Task: estimate the r2SCAN+rVV10 result for tetragonal Al5BeIr8K2Ge2 (space group I4/mmm).
Answer: Wulff-averaged surface energy 0.42 J m⁻², area fraction of the dominant facet family in the Wulff shape 85 %, flatness of the equilibrium crystal shape 10.73, Wulff shape elongation 1 and equilibrium morphology sphericity 0.42

Task: estimate the r2SCAN+rVV10 result for monoclinic Be6CsSi9P15 (space group C2/m).
Answer: Wulff-averaged surface energy 0.71 J m⁻², area fraction of the dominant facet family in the Wulff shape 64 %, flatness of the equilibrium crystal shape 3.33, Wulff shape elongation 1.07, equilibrium morphology sphericity 0.70 and ΔEf (5 nm particle) -0.289 eV atom⁻¹

Task: estimate the r2SCAN result for NaLiY14Si16 (space group Pmm2).
Answer: Wulff-averaged surface energy 0.57 J m⁻², area fraction of the dominant facet family in the Wulff shape 65 %, flatness of the equilibrium crystal shape 3.45, Wulff shape elongation 1.27, equilibrium morphology sphericity 0.67 and ΔEf (5 nm particle) -0.654 eV atom⁻¹

Q: What does r2SCAN give for tetragonal Nb16Ba5O23F2 (space group I4/mmm)?
A: The Wulff-averaged surface energy is 0.57 J m⁻², the area fraction of the dominant facet family in the Wulff shape is 70 %, the flatness of the equilibrium crystal shape is 4.74, the Wulff shape elongation is 1, the equilibrium morphology sphericity is 0.61 and the ΔEf (5 nm particle) is -2.587 eV atom⁻¹.